Computed values

At the hybrid DFT (HSE06) level, the neutral silver vacancy (11-fold site) in SrMgAg5 (#119) (28-atom cell, from the pure elements) (remark: doubtful: it includes the strain energy of another functional's geometry) shows a formation enthalpy of 0.64 eV.
At the hybrid DFT (HSE06) level, the (010) facet of TlHfS2F (#11) (7.3 Å film) shows a mean distance to the closest neighbouring atom of 2.296 angstrom, an extent of the slab's atomic coordinates along the surface normal of 7.660 angstrom and a shortest interatomic distance of 1.907 angstrom.
At the DFT (PBEsol) level, the neutral phosphorus vacancy (site 2 of 2) in Pd2P (#157) (27-atom cell) shows a mean outward displacement of first-shell atoms from the defect site of 0.027 angstrom and a greatest distance moved by any host atom of 0.352 angstrom.
At the DFT (PBEsol) level, neutral copper on the scandium site in ScNi4Cu (#216) (24-atom cell) shows a D(E) averaged from about 0.4 eV below to about 0.4 eV above EF of 0.975 states/eV per atom.
According to BLYP, a bismuth dopant on a cadmium site (next to 1 S, 1 Se and 2 Te) in Cd4SSe2Te (#28) (1 in 16) (remark: doubtful: it includes the strain energy of another functional's geometry) has a substitution energy E_sub of 1.98 eV.
According to hybrid DFT (HSE06), Y4Bi3 (#220) has a D(E) averaged from about 0.4 eV below to about 0.4 eV above EF of 0.866 states/eV per atom.
At the PET-OMat-S (machine-learned potential) level, a tantalum dopant on a hafnium site in HfFeZn4 (#216) (1 in 4) shows a substitution energy E_sub of 1.30 eV.
At the DFT (PBEsol) level, Ta3WMo2 (#123) shows a V/N of 16.4 Å^3/atom.
At the DFT (PBEsol) level, the (010) surface of Sr2UCu2S5 (C2/m) (5.9 Å film) shows a mean distance to the closest neighbouring atom of 2.415 angstrom, an extent of the slab's atomic coordinates along the surface normal of 4.376 angstrom and a shortest interatomic distance of 2.143 angstrom.
At the DFT (PBEsol) level, ZrIr2In (#139) shows a lowest ω_opt(Γ) (< 0 if imaginary) of 127.5 cm-1.
At the DFT (LDA) level, NiCuZnAl (#216) (remark: doubtful: it includes the strain energy of another functional's geometry) shows a ΔHf of -0.34 eV per atom.
According to hybrid DFT (HSE06), the (11-20) facet of Ga3AlAs3Sb (#160) (6.1 Å film) has a mean distance to the closest neighbouring atom of 2.470 angstrom, an extent of the slab's atomic coordinates along the surface normal of 4.946 angstrom and a shortest interatomic distance of 2.424 angstrom.
At the DFT (PBEsol) level, WRuCu2Al6 (#38) shows a V/N of 14.0 Å^3/atom.
According to DFT (PBEsol), the (010) surface of AgGaO2 (Pna21) (7.1 Å film) has a calculated smallest direct gap of 0.847 eV. As measured, bulk AgGaO2 (β, Pna21) has a band gap of 2.1 eV.
According to DFT (r2SCAN), a thin (100)-oriented layer of iridium monoboride (about 8 Å thick, with Co for the outermost Ir) has a magnetization M of 0.22 μ_B/atom.
At the DFT (r2SCAN) level, HfRuGa5 (#123) shows a D(E) averaged from about 0.4 eV below to about 0.4 eV above EF of 0.334 states/eV per atom.
According to DFT (PBEsol), the (10-11) facet of RuCo6 (#148) (12.4 Å film) has a magnetization M of 1.35 μ_B/atom.
At the optB88-vdW level, the (100) facet of Hf2ZrC3 (#139) (9.8 Å film) shows a vacuum work function of 3.66 eV.
According to DFT (r2SCAN), epsilon-Ag3Sn has an a-axis lattice constant of 4.822 angstrom, a lattice parameter b of 6.007 angstrom, a cell parameter along the c axis of 5.205 angstrom, a theoretical density of 9.744 g/cm^3, a mean distance to the closest neighbouring atom of 2.956 angstrom and a shortest interatomic distance of 2.949 angstrom. Measurements on it find a = 2.99, c = 4.81 Å (on the paper's own axes) and a density of 9.83 g/cm³ (aged filings).
At the r2SCAN+rVV10 level, a magnesium dopant on a zirconium site in 1T-zirconium(IV) telluride (1 in 9) (remark: doubtful) shows a D(E) averaged from about 0.4 eV below to about 0.4 eV above EF of 0.263 states/eV per atom.
According to SevenNet-l3i5 (machine-learned potential), Ca3Pd4Sn2 (#12) has a lowest ω_opt(Γ) (< 0 if imaginary) of 42.73 cm-1.
According to r2SCAN+rVV10, Ni2Se3 (#167) has a ΔHf of -0.32 eV per atom.
At the SevenNet-l3i5 (machine-learned potential) level, a neutral Ni vacancy (8-fold site) in Ni3Si4 (P-1) (35-atom cell, Ni-rich) shows a formation enthalpy of 1.86 eV.
At the BEEF-vdW level, V3Pt5 (#38) shows a D(E) averaged from about 0.4 eV below to about 0.4 eV above EF of 1.034 states/eV per atom.